Task: estimate the r2SCAN+rVV10 result for Cr3Si11O16Se9 in P-3m1.
Answer: calculated hydrostatic band-gap deformation potential (∂E_g/∂ ln V) -0.34 eV, pressure derivative of the band gap 11.8 meV per GPa, calculated change in the minimum direct gap per unit volumetric strain -0.05 eV and magnetic moment enhancement for a volume increase of 1% 0.14 %

Q: What does r²SCAN give for MgYCsTe2Se in Cmcm?
A: The calculated hydrostatic band-gap deformation potential (∂E_g/∂ ln V) is 2.19 eV, the pressure derivative of the band gap is -109.4 meV per GPa and the calculated change in the minimum direct gap per unit volumetric strain is 1.44 eV.

Task: estimate the r²SCAN result for Ca2H13B3 in P1.
Answer: calculated hydrostatic band-gap deformation potential (∂E_g/∂ ln V) 1.77 eV, pressure derivative of the band gap -121.7 meV per GPa and calculated change in the minimum direct gap per unit volumetric strain 1.77 eV

Task: estimate the r²SCAN result for MgSrSi in Pnma.
Answer: calculated hydrostatic band-gap deformation potential (∂E_g/∂ ln V) 1.33 eV, pressure derivative of the band gap -30.0 meV per GPa and calculated change in the minimum direct gap per unit volumetric strain 0.51 eV

Q: What does r2SCAN+rVV10 give for Ag2Sr4C6Se5 in P321?
A: The calculated hydrostatic band-gap deformation potential (∂E_g/∂ ln V) is -0.78 eV, the pressure derivative of the band gap is 14.3 meV per GPa and the calculated change in the minimum direct gap per unit volumetric strain is -0.78 eV.

Task: estimate the r²SCAN result for Ba4NI2Cl3 in C2.
Answer: calculated hydrostatic band-gap deformation potential (∂E_g/∂ ln V) 3.80 eV, pressure derivative of the band gap -209.2 meV per GPa and calculated change in the minimum direct gap per unit volumetric strain 3.54 eV

Task: estimate the r2SCAN+rVV10 result for Mg4TeSe3 in P-6m2.
Answer: calculated hydrostatic band-gap deformation potential (∂E_g/∂ ln V) 0.11 eV, pressure derivative of the band gap -1.8 meV per GPa and calculated change in the minimum direct gap per unit volumetric strain -4.49 eV

Q: What does r2SCAN+rVV10 give for Mo9Ba4S22 in P-1?
A: The calculated hydrostatic band-gap deformation potential (∂E_g/∂ ln V) is -4.25 eV, the pressure derivative of the band gap is 107.1 meV per GPa and the calculated change in the minimum direct gap per unit volumetric strain is -4.25 eV.

Task: estimate the r2SCAN+rVV10 result for CsSi2O3N in Imma.
Answer: calculated hydrostatic band-gap deformation potential (∂E_g/∂ ln V) -7.64 eV, pressure derivative of the band gap 147.3 meV per GPa and calculated change in the minimum direct gap per unit volumetric strain -7.64 eV

Q: What does r²SCAN give for KPaO3 in Pm-3m?
A: The calculated hydrostatic band-gap deformation potential (∂E_g/∂ ln V) is -0.93 eV, the pressure derivative of the band gap is 6.5 meV per GPa and the calculated change in the minimum direct gap per unit volumetric strain is -1.87 eV.

Q: What does r²SCAN give for PbLiF3 in Pm-3m?
A: The calculated hydrostatic band-gap deformation potential (∂E_g/∂ ln V) is -0.19 eV, the pressure derivative of the band gap is 2.1 meV per GPa and the calculated change in the minimum direct gap per unit volumetric strain is -0.19 eV.

Q: What does r2SCAN+rVV10 give for PtCu2Cl6 in C2/m?
A: The calculated hydrostatic band-gap deformation potential (∂E_g/∂ ln V) is 0.93 eV, the pressure derivative of the band gap is -58.0 meV per GPa, the calculated change in the minimum direct gap per unit volumetric strain is 1.34 eV and the magnetic moment enhancement for a volume increase of 1% is 0.13 %.

Task: estimate the r2SCAN+rVV10 result for Bi2Au3K3 in R-3m.
Answer: calculated hydrostatic band-gap deformation potential (∂E_g/∂ ln V) 4.24 eV, pressure derivative of the band gap -173.8 meV per GPa and calculated change in the minimum direct gap per unit volumetric strain 4.30 eV

Task: estimate the r²SCAN result for titanite (TiCaSiO5) in C2/c.
Answer: calculated hydrostatic band-gap deformation potential (∂E_g/∂ ln V) -3.10 eV, pressure derivative of the band gap 23.6 meV per GPa and calculated change in the minimum direct gap per unit volumetric strain -2.25 eV

Task: estimate the r²SCAN result for AlCoPr2O6 in R-3 (remark: 4f levels left out).
Answer: calculated hydrostatic band-gap deformation potential (∂E_g/∂ ln V) -2.36 eV, pressure derivative of the band gap 11.4 meV per GPa and calculated change in the minimum direct gap per unit volumetric strain -2.36 eV

Task: estimate the r2SCAN+rVV10 result for Rb4PdC16Cl6 in Cm.
Answer: calculated hydrostatic band-gap deformation potential (∂E_g/∂ ln V) 1.07 eV and pressure derivative of the band gap -47.4 meV per GPa

Q: What does r2SCAN+rVV10 give for Sb2O3 in P21?
A: The calculated hydrostatic band-gap deformation potential (∂E_g/∂ ln V) is 2.79 eV, the pressure derivative of the band gap is -124.7 meV per GPa and the calculated change in the minimum direct gap per unit volumetric strain is 3.16 eV.

Q: What does r2SCAN+rVV10 give for Ca2SrCl6 in Immm?
A: The calculated hydrostatic band-gap deformation potential (∂E_g/∂ ln V) is 0.77 eV, the pressure derivative of the band gap is -17.8 meV per GPa and the calculated change in the minimum direct gap per unit volumetric strain is 0.77 eV.